DFT results

ωB97M-V with measured sublimation enthalpies and rev-vdW-DF2's formation energy of the solid predicts that the reaction 2 PtCl2(CO)2(g) + 4 Si2Cl6(g) → Pt2Si(s) + 7 SiCl4(g) + 4 CO(g) (remark: this method missed its lab check) has a ΔrH(298 K) of -6.12 eV.
ωB97M-V//ωB97X-D3(BJ) predicts that gaseous MoCl(CO)2⁻ (triplet, anion of: dicarbonylchloromolybdenum) (remark: the singlet is spin-contaminated, so the true gap may differ much) has an E(singlet) − E(triplet) of 0.19 eV.
HSE06 hybrid DFT gives freestanding 1T-ZrS₂ monolayer with one O adatom (remark: the same atoms are lower as another defect; not checked against measurements) a ΔHf(q = 0) vs O₂ gas of -0.42 eV.
rev-vdW-DF2 predicts that I substituting for one Al atom at a depth of 2.1 Å in Al/Ni-terminated NiAl(110) has an I height above the topmost atoms of the clean surface of -1.91 Å, a displacement Δr of I from its nominal lattice site of 0.22 Å, an I–Ni nearest-neighbour distance of 2.50 Å, an I–Al nearest-neighbour distance of 2.97 Å, an AIM atomic charge q_I of -0.24 e and a largest atomic displacement in the host lattice of 0.28 Å.
r2SCAN+rVV10//rev-vdW-DF2 gives CH2CH2CH2C adsorbed on Ru(0001) (remark: the same calculation in rev-vdW-DF2 missed its lab check) a formation energy relative to CH₄(g) and H₂(g) of 2.40 eV.
LAK on r2SCAN geometries predicts that the F-43m phase of SiGe with Sn-for-Ge substitution at 6.25% of the Ge positions (doping level 1.5×10²¹ cm⁻³) (chemically ordered alloy, periodic neutral impurities, r2SCAN lattice of the undoped host, spin-orbit coupling neglected) (remark: not checked against measurements) has a zone-folding-corrected conduction-band group velocity relative to the undoped band's, at the Fermi level that one electron per dopant would give of 1, an unfolded conduction-band spectral weight at the Fermi level expected for one electron per dopant of 98 %, a fraction of conduction-band weight on tin at the level one electron per dopant would fill to of 3.7 % and a percentage contribution of the replaced atom to the undoped conduction band, at the level it would fill to if each dopant gave one electron of 3.3 %.
r2SCAN+rVV10 predicts that H adsorbed on the clean m-ZrO₂(-111) surface (0.75/nm² coverage) (remark: a self-trapped state could be lower; the gap nearly closes, so it's sensitive to the cell and method) has a net charge of the adsorbed species by Bader partitioning of 0.58 e, a vacuum level shift upon adsorption of -0.41 eV and a modulus of the adsorbate's Hirshfeld-projected spin magnetic moment of 0.00 μ_B.
RPBE//rev-vdW-DF2 predicts that cleavage of iodine from surface-bound AlBrI₂, with AlBrI and I both staying adsorbed, on Al₃Ti(110) terminated by aluminum (remark: this method puts whole depositions too far uphill) has a surface reaction energy ΔE, each adsorbate in its own cell of -0.12 eV.